DFT results

r²SCAN+rVV10 run on Rb3PaGe2Te6 (C2/m) finished: average Rb Bader charge = 0.77 e, average Pa Bader charge = 1.90 e, average Ge Bader charge = 0.55 e, average Te Bader charge = -0.88 e